[optB86b-vdW] (11-20)-oriented SrRu2O6 surface (space group P-31m, trigonal), 10.5-Å-thick slab: WF = 5.20 eV
[DFT (r2SCAN)] MoRh2Al (space group P4/mmm), (110) surface, 6.0 Å film: WF = 4.66 eV